Calculated properties

We ran RPBE on diffusion of the pair of substitutional S and a vacancy on Si sites in bulk tetragonal MoSi2 (remark: the same calculation in r2SCAN missed its lab check) and found that its E$_{mig}$ is 1.05 eV.